Crystal & Symmetry & Case & Theory & Remark & Result \\
\hline
AlPd$_4$ & P2$_1$3 & - & DFT (r2SCAN) & - & average DOS within approximately ±0.4 eV of the Fermi level 0.612 states/eV per atom \\
ordered W$_{0.5}$Mo$_{0.5}$Si$_{0.5}$Ge$_{1.5}$ & Cm & - & DFT (PBEsol) & - & E$_f$ -0.22 eV atom⁻¹ \\
ordered Hf$_{0.5}$Zr$_{0.5}$C & P-3m1 & neutral carbon-site vacancy (next to 6 Zr), 36-atom cell & DFT (r2SCAN) & - & average DOS within approximately ±0.4 eV of the Fermi level 0.142 states/eV per atom \\
B$_3$CsH$_3$ & Fm-3m & substitutional aluminum on the boron site, 1 in 24 & DFT-LDA & doubtful: it includes the strain energy of another functional's geometry & ΔE$_{sub}$ 1.91 eV \\
Al$_2$LaY & P4/mmm & substitutional germanium on the aluminum site, 1 in 16 & DFT (r2SCAN) & - & average DOS within approximately ±0.4 eV of the Fermi level 0.464 states/eV per atom \\
Lu$_4$O$_3$STe$_3$ & C2 & - & hybrid DFT (HSE06) & - & refractive index at 193 nm 2.287; imaginary part of the refractive index at 193 nm 1.775 \\
Ni$_8$Sb & I4/mmm & - & DFT (r2SCAN) & - & average DOS within approximately ±0.4 eV of the Fermi level 1.067 states/eV per atom; spin polarization near the Fermi level -60.50 %; highest spin magnetic moment among all atomic sites 0.623 Bohr magnetons \\
HfP2O6F2 & P-3m1 & sheet, 3 layers & SevenNet-l3i5+D3(BJ) (machine-learned potential) & - & cleavage energy 0.30 J/m2 \\
fluorite-type H$_2$Ti & - & - & DFT (r2SCAN) & doubtful: the average over energy may be far from the value at the Fermi level itself, and can even change the other way & average DOS within approximately ±0.2 eV of the Fermi level 0.556 states/eV per atom \\
Cu$_6$TiY & Pmm2 & - & hybrid DFT (HSE06) & - & E$_f$ -0.09 eV atom⁻¹ \\
ordered Al$_{0.8}$Ga$_{0.2}$P$_{0.6}$As$_{0.4}$ (010) & Cm & 5.9 Å film & DFT (r2SCAN) & - & E$_{vac}$ − E$_{CBM}$ 4.98 eV \\
Al$_4$Cr (100) & I4/m & 9.7 Å film & DFT (r2SCAN) & - & computed E$_g$ 0.00 eV \\